- rhombohedral CCdN₂ (No. 166): PBEsol density 4.86 g/cm³, energy above competing phases 72 meV/atom